Simulation summary

According to DFT (PBEsol), β-silicon carbide (1 1 0) (H-passivated thin film, t = 6.2 Å) has a CBM depth below vacuum of 2.80 eV. According to DFT (PBEsol), brookite titania (0 1 0) (Pbca, orthorhombic) (t_film = 13.8 Å) has a CBM depth below vacuum of 5.49 eV. In experiments on TiO2 (phase not stated), the electron affinity is 4.1 eV (from conduction band minimum versus vacuum). According to DFT-LDA, a freestanding sheet of ordered W0.5Mo0.5Se2 (Cm, monoclinic) (2-layer) (remark: doubtful) has a CBM depth below vacuum of 4.13 eV. According to HSE06@PBE, a freestanding sheet of ordered Sn0.5Ge0.5S (Pmc2_1, orthorhombic) (thickness 1 layer) (remark: doubtful) has a CBM depth below vacuum of 3.34 eV. According to PBE+D3(BJ), the (11-20) surface of InGaSbBi (R3m) (4.5 Å film) has a CBM depth below vacuum of 3.71 eV. At the HSE06 hybrid DFT level, ordered AlP0.5As0.5 (11-20) (R3m, rhombohedral) (t_film = 11.8 Å) shows a CBM depth below vacuum of 4.22 eV. At the HSE06@PBE level, a sheet of Sn2GeSe6 (P-31m) (2 layers) shows a CBM depth below vacuum of 5.30 eV. At the r2SCAN meta-GGA level, a freestanding sheet of ScInSb4Se8Br2 shows a CBM depth below vacuum of 4.22 eV.